NH₂-treated Ga dangling bond (N3 back-bonded) near the SiO₂/Al₀.₂₅Ga₀.₇₅N interface on the polar faces, 0.6 Å into the Al0.25Ga0.75N from interface 1, the metal face, (0001), of Al0.25Ga0.75N against SiO2 | DFT (r2SCAN) (remark: one site in one model; one charge is only metastable; a lower structure may be missing; the passivant also bonds to other atoms; its depth differs with its charge; the same calculation in HSE06 missed its lab check) | defect transition level (+1/0) above EV of Al₀.₂₅Ga₀.₇₅N -0.06 eV
Ga on Si's site near the interface of Si3N4 on the polar faces of Al0.25Ga0.75N, 1.9 Å into the amorphous Si3N4 from interface 1, the metal face, (0001), of Al0.25Ga0.75N against Si3N4, at a site bonded to 4 N | hybrid DFT (HSE06) (remark: one site in one model; a metastable level; the defect moves or rebonds away from this site; this method missed its lab check) | defect transition level (0/-1) above EV of Al₀.₂₅Ga₀.₇₅N 1.09 eV | (0/-1) charge transition level below the CBM of Al₀.₂₅Ga₀.₇₅N 2.63 eV | (0/-1) charge transition level above the VBM of amorphous Si₃N₄ 0.43 eV | trap level (0/-1) below EC of a-Si₃N₄ 4.01 eV
interstitial oxygen close to the interface between Al₂O₃ and Al₀.₂₅Ga₀.₇₅N(0001), 5.4 Å into the Al0.25Ga0.75N from interface 2, the N face, (000-1), of Al0.25Ga0.75N against Al2O3, bonded to 2 Al + 2 Ga at charge +2, bonded to 2 Al + 1 N at charge 0 | DFT (r2SCAN) (remark: one site in one model; includes a wider rearrangement of the stack; the defect moves or rebonds away from this site; the same calculation in HSE06 missed its lab check) | defect transition level (+2/0) above EV of Al₀.₂₅Ga₀.₇₅N 0.87 eV